With DFT (PBEsol), we obtain for Mg at the Σ5 (310)[001] symmetric tilt boundary in body-centred cubic Mo (1.27 solute atoms per nm²) (remark: the same calculation in r2SCAN missed its lab check) an impurity segregation energy at its preferred segregation site, relative to its preferred site in bulk molybdenum (negative if bound) of -0.19 eV.